DFT results

crystal & symmetry & case & method & remark & result & observed \\
\hline
MgLu$_{2}$TiO$_{6}$ & #14 & neutral interstitial lithium, 40-atom cell & hybrid DFT (HSE06) & - & calculated max. energy gap near E$_{F}$ 3.785 eV; calculated occupied-unoccupied gap 0.986 eV; total spin magnetic moment of the cell 1 μ_B; maximum atom-resolved spin moment 0.680 μ_B & - \\
KAgC2 & P4/mmm & neutral Ag-on-K antisite, 32-atom cell & DFT (PBEsol) & - & calculated max. energy gap near E$_{F}$ 1.639 eV; calculated occupied-unoccupied gap 1.639 eV & - \\
lithium niobate-type zinc metagermanate & - & selenium-for-oxygen substitution, 1 in 24 & DD-r2SCANH & - & calculated max. energy gap near E$_{F}$ 3.230 eV; calculated occupied-unoccupied gap 3.230 eV & - \\
ordered Mg$_{0.5}$Zn$_{0.5}$O & #26 & - & MS0 & - & calculated max. energy gap near E$_{F}$ 1.966 eV; calculated occupied-unoccupied gap 1.966 eV & Mg0.5Zn0.5O (alloy): band gap = 4.5 eV (film, metastable solid solution) \\
Mg2SnSiN4 & P2221 & neutral Sn vacancy, 32-atom cell & DFT (r2SCAN) & doubtful: two programs disagree under PBEsol & calculated max. energy gap near E$_{F}$ 0.645 eV & - \\
tetragonal dizinc titanate & - & cadmium-for-zinc substitution (4-fold site), 1 in 8 & hybrid DFT (HSE06) & - & calculated max. energy gap near E$_{F}$ 4.165 eV; calculated occupied-unoccupied gap 4.165 eV & undoped Zn2TiO4 (cubic inverse spinel, Fd-3m): optical gap = 3.56 eV (direct Tauc plot, phase assigned within multiphase powder, diffuse reflectance Tauc plot) \\
Cs$_{3}$IrF$_{6}$ & #12 & - & DD-RSH-CAM & - & calculated max. energy gap near E$_{F}$ 8.187 eV; calculated occupied-unoccupied gap 8.187 eV & - \\
1T-SnSe2 & P-3m1 & Te substituting for Se, 1 in 18 & HSE06+D3(BJ) & - & calculated max. energy gap near E$_{F}$ 1.137 eV; calculated occupied-unoccupied gap 1.137 eV & SnSe2 (P-3m1): band gap = 1.03 eV (n-type) \\
Ba3Ca3As2P4 & P-62m & neutral Ba vacancy, 36-atom cell & hybrid DFT (HSE06) & - & calculated max. energy gap near E$_{F}$ 0.637 eV; calculated occupied-unoccupied gap 0.000 eV & - \\
K$_{2}$YScTe$_{4}$ & #10 & neutral missing potassium atom (site 2 of 2), 32-atom cell & hybrid DFT (HSE06) & doubtful: a missing or small moment may come from starting with too little spin, or none & calculated max. energy gap near E$_{F}$ 1.738 eV; calculated occupied-unoccupied gap 0.000 eV & - \\
Ga4NP2As & P-4m2 & S substituting for As, 1 in 4 & hybrid DFT (HSE06) & - & calculated max. energy gap near E$_{F}$ 0.834 eV; calculated occupied-unoccupied gap 0.000 eV & - \\
CsCuC$_{2}$ & #131 & - & N12-SX & - & calculated max. energy gap near E$_{F}$ 2.733 eV; calculated occupied-unoccupied gap 2.733 eV & - \\
ordered LiIn$_{0.5}$Ga$_{0.5}$Se$_{2}$ & #82 & lead-for-gallium substitution, 1 in 5 & vdW-DF-cx & - & calculated max. energy gap near E$_{F}$ 1.007 eV; calculated occupied-unoccupied gap 0.134 eV & - \\
ordered GaP$_{0.875}$As$_{0.125}$ & #42 & - & hybrid DFT (HSE06) & - & calculated max. energy gap near E$_{F}$ 2.174 eV; calculated occupied-unoccupied gap 2.174 eV & - \\
stannite-type Cu$_{2}$HgSiTe$_{4}$ & - & palladium-for-mercury substitution, 1 in 4 & hybrid DFT (HSE06) & - & calculated max. energy gap near E$_{F}$ 0.419 eV; calculated occupied-unoccupied gap 0.000 eV & - \\
K$_{3}$CaHP$_{2}$O$_{8}$ & #12 & - & DD-r2SCANH & - & calculated max. energy gap near E$_{F}$ 9.439 eV; calculated occupied-unoccupied gap 9.439 eV & - \\
Y$_{2}$Sc$_{3}$In$_{2}$N$_{7}$ & #160 & lutetium-for-scandium substitution (site 3 of 3), 1 in 9 & hybrid DFT (HSE06) & - & calculated max. energy gap near E$_{F}$ 1.683 eV; calculated occupied-unoccupied gap 1.683 eV & - \\
Ge8SSe3Te4 & Pm & - & r2SCAN+rVV10 & - & calculated max. energy gap near E$_{F}$ 0.626 eV; calculated occupied-unoccupied gap 0.626 eV & - \\
MgV$_{2}$P$_{2}$O$_{10}$ & #12 & - & r2SCAN+rVV10 & - & calculated max. energy gap near E$_{F}$ 1.450 eV; calculated occupied-unoccupied gap 1.427 eV & - \\
MgAu2F8 & C2/m & Cl substituting for F (site 1 of 3), 1 in 24 & HSE06+D3 & doubtful: two programs disagree under rVV10 & calculated max. energy gap near E$_{F}$ 3.231 eV; calculated occupied-unoccupied gap 3.231 eV & - \\
NaIn$_{2}$GaF$_{6}$ & #225 & - & r2SCANh & - & calculated max. energy gap near E$_{F}$ 4.083 eV; calculated occupied-unoccupied gap 4.083 eV & - \\
In$_{4}$Al$_{3}$P$_{7}$ & #160 & - & AM05 & - & calculated max. energy gap near E$_{F}$ 1.098 eV; calculated occupied-unoccupied gap 1.098 eV & - \\
Na4Ag2SbBi & Amm2 & - & RS-DDH & - & calculated max. energy gap near E$_{F}$ 0.923 eV; calculated occupied-unoccupied gap 0.923 eV & - \\
RaAs$_{2}$O$_{6}$ & #162 & - & PBEsol+SOC & - & calculated max. energy gap near E$_{F}$ 3.436 eV; calculated occupied-unoccupied gap 3.436 eV & - \\